Calculated properties

monoclinic zirconium dioxide [P2_1/c], defect pair of a germanium-for-zirconium substitution and a silicon-for-zirconium substitution (Ge_Zr–Si_Zr), charge +1, spin 1/2, about C1 symmetry, nucleus: Zr with 7 O at 2.04 to 2.29 Å, 2.19 Å from the atom with the most spin | DD-PBE0 on HSE06 geometries (remark: the isotropic part is numerically unsure by about 3 MHz; the isotropic part lacks core polarization) | ⁹¹Zr isotropic hyperfine coupling constant: 5.55 MHz
ordered Hf0.5Zr0.5O2 [Pc], defect pair of a lanthanum-for-hafnium substitution and a silicon-for-hafnium substitution (La_Hf–Si_Hf), polar orthorhombic phase, Hf and Zr in alternate (001) planes, charge 0, spin 1/2, about C1 symmetry, nucleus: Zr with 7 O at 2.05 to 2.26 Å, 2.26 Å from the atom with the most spin | r2SCAN on HSE06 geometries (remark: a lower, rearranged state exists; the isotropic part is numerically unsure by about 3 MHz; the isotropic part lacks core polarization; in a test radical the isotropic part was over 25% off the all-electron value) | ⁹¹Zr isotropic hyperfine coupling constant: 9.30 MHz